## 4H-SiC channel with an a-Zr<sub>0.7</sub>Sc<sub>0.3</sub>O<sub>1.85</sub> dielectric
r²SCAN with hybrid band edges results
remark: a learned potential made the glass; this method failed a lab check: barrier for electrons
conduction band offset (Zr<sub>0.7</sub>Sc<sub>0.3</sub>O<sub>1.85</sub> relative to 4H-SiC): 0.337 eV

## Er<sub>5</sub>Si<sub>3</sub>/Si(111) contact, with interfacial P
r²SCAN with HSE06 band edges results
remark: this method failed its lab check; 4f levels left out
φ<sub>Bn</sub>: 0.33 eV
φ<sub>Bp</sub>: 0.78 eV